First-principles data

LDA gives 4L WS2 (AbA BaB AcA CaC) (atomic planes listed from the bottom, A/B/C for anions and a/b/c for cations) (remark: not checked against measurements) a mean electrostatic potential at the atomic positions in layer 2 referenced to that in layer 1 (bottom layer counted first) of 12.2 mV, a mean electrostatic potential at the atomic positions in layer 3 referenced to that in layer 2 (bottom layer counted first) of -77.8 mV and a mean electrostatic potential at the atomic positions in layer 4 referenced to that in layer 3 (bottom layer counted first) of -13.0 mV.
RPBE//rev-vdW-DF2 gives the Ru(10-11) surface reaction C2(ad) → 2 C(ad) an activation barrier relative to the adsorbed reactant of 0.63 eV.